Calculations on polar orthorhombic (Pca21) HfO2 with Ti on 12.5% of the cation sites (clamped to the polar phase's (111) plane at 0% biaxial strain, in its own lowest orientation, one quasi-random Hf28Ti4O64 cell) with r2SCAN+rVV10 yield an average Bader charge per Ti atom of 2.36 e, an average Bader charge per Hf atom of 2.73 e and an average Bader charge per O atom of -1.34 e.